Calculated properties

[transition-state theory on rev-vdW-DF2//r2SCAN+rVV10] a-HfO2 with a surface OH coverage of 6.7 per nm², reaction HfCl4 → HfCl3* + Cl* at a full inhibitor layer of benzoic acid (bound by PhCOOH + OH* → C7H5O2* + H2O; 5.0 per nm²), surface cell area 1.19 nm², p = 10 Pa (remark: not checked against measurements; a higher saddle may lie on the way; one patch of a glass that a learned potential made; with estimated vibrations): Arrhenius activation energy referenced to the adsorbed state at 250 °C = 2.94 eV, log10 of the forward rate constant from the adsorbed state (s⁻¹) at 250 °C = -17.4, common logarithm of the rate coefficient for the reverse process (per second) at 250 °C = 10.5, log10 of the forward rate per site in s⁻¹ at 250 °C, ignoring the reverse reaction = -27.2
[transition-state theory on r2SCAN+rVV10] Ru(0001) precovered with one monolayer of H in threefold fcc hollows, reaction Ru(dmbd)(CO)3 → Ru(dmbd)(CO)2* + CO* (Ru(dmbd)(CO)3 = tricarbonyl(2,3-dimethylbutadiene)ruthenium), surface cell area 1.01 nm², p = 10 Pa (remark: this method missed its lab check on sticking probabilities; another reaction may be faster; the saddle may be that of another motion; with estimated vibrations): log10 of the first-order pre-exponential factor for reaction of the adsorbed species in s⁻¹ at 250 °C = 14.5, log10 of the forward rate constant from the adsorbed state (s⁻¹) at 250 °C = 5.8
[transition-state theory on r2SCAN+rVV10] bare TiN(100) surface, reaction Ru(PhEt)(Et-chd) → Ru(PhEt)* + Et-chd* (Ru(PhEt)(Et-chd) = (1-ethyl-1,4-cyclohexadiene)(ethylbenzene)ruthenium) at a full inhibitor layer of trimethoxy(propyl)silane (bound by Si(nPr)(OMe)3 → SiC5H13O2* + CH3O*; 1.7 per nm²), less one molecule per cell,, surface cell area 1.78 nm², p = 10 Pa (remark: not checked against measurements; from a constrained structure, not a true saddle; the top may be a constrained point on the way into the layer; with estimated vibrations): log10 of the first-order pre-exponential factor for reaction of the adsorbed species in s⁻¹ at 250 °C = 13.9, log10 of the forward rate constant from the adsorbed state (s⁻¹) at 250 °C = 2.9, common logarithm of the rate coefficient for the reverse process (per second) at 250 °C = -6.5, log10 of the reaction probability per surface collision at 250 °C = -5.8
[optB88-vdW//r2SCAN+rVV10] a-SiO2 with a surface OH coverage of 4.1 per nm², reaction O-H* + Al(iBu)3 → O-Al(iBu)2* + isobutane (Al(iBu)3 = triisobutylaluminium) at a full inhibitor layer of (dimethylamino)trimethylsilane (bound by SiMe3(NMe2) + H* → SiC3H9* + C2H7N; 2.8 per nm²), surface cell area 1.45 nm² (remark: not checked against measurements; one patch of a glass that a learned potential made; the slab has a lower form): apparent barrier (transition state vs. separated reactants) = 0.80 eV, surface reaction barrier starting from the adsorbed state = 1.80 eV, shift of the transition-state energy by the inhibitor, inhibited less uninhibited surface, each at its best site = 2.03 eV, final-state energy with products adsorbed, relative to reactants at infinite separation = -2.20 eV, ΔE, separated reactants → separated products = -1.62 eV
[transition-state theory on rev-vdW-DF2//r2SCAN+rVV10] pristine W(110), tetrakis(dimethylamido)hafnium adsorbed on a full inhibitor layer of FC6H4NH2 (bound by FC6H4NH2 → C6H5NF* + ½ H2; 2.7 per nm²), surface cell area 1.48 nm² (remark: not checked against measurements; with estimated vibrations): activation energy of non-dissociative desorption at 250 °C (Arrhenius) = 0.74 eV, log10 of the molecular desorption rate constant in s⁻¹ at 150 °C = 10.3, log10 of the molecular desorption rate constant in s⁻¹ at 250 °C = 12.0
[transition-state theory on r2SCAN+rVV10] pristine Cu(111), reaction [C4H9S]* + SiH3(NSi2H6) → NSi2H6* + [C4H9S]SiH3 at a full inhibitor layer of butanethiol (bound by BuSH → C4H9S* + ½ H2; 6.1 per nm²), less one molecule per cell,, surface cell area 1.48 nm², p = 10 Pa (remark: not checked against measurements; an unconfirmed saddle; other bonds change too; with estimated vibrations): log₁₀ of the net reaction rate per surface site (s⁻¹) at 150 °C, side reactions ignored = -21.1, log₁₀ of the net reaction rate per surface site (s⁻¹) at 250 °C, side reactions ignored = -17.5, log₁₀ of the net reaction rate per surface site (s⁻¹) at 350 °C, side reactions ignored = -15.0